According to B2GP-PLYP-D3(BJ)//ωB97X-D3(BJ), gaseous IrI3 (name: iridium triiodide) (remark: not checked against measurements; a ground state's spin is unsure; spin-contaminated; probably a little low, as the bonds to iodine come out too short) has a vertical electron affinity of 2.50 eV.

According to r²SCAN-D4//ωB97X-D3(BJ), gas-phase ligand exchange between PtCl2(CO)2 and SiH2Cl2 to form PtHCl(CO)2 and SiHCl3 (remark: not checked against measurements) has a molar reaction enthalpy Δ_rH at T = 298 K of -66.0 kJ mol⁻¹.